Zr-Ta-V compound ZrTaV4 (space group F-43m) by r2SCAN -> net spin moment 0.31 μB/atom
CaFeGe2O6 (space group P2_1/c) by r2SCAN+U -> net spin moment 0.00 μB/atom
cesium rubidium rhodium fluoride CsRbRhF6 (space group P3m1) by r2SCAN -> net spin moment 0.00 μB/atom
U-Pd-Pt compound UPdPt6 (space group P4/mmm) by r2SCAN -> net spin moment 0.00 μB/atom
AgCuAsO4 (space group I-4) by r2SCAN -> net spin moment 0.00 μB/atom
americium titanium oxide Am2TiO4 (space group I4/mmm) by r2SCAN+U -> net spin moment 2.00 μB/atom
CaMn3(CO3)4 (space group R32) by r2SCAN+U -> net spin moment 0.00 μB/atom
ZrMn2GeC (space group Cmcm) by r2SCAN -> net spin moment 0.00 μB/atom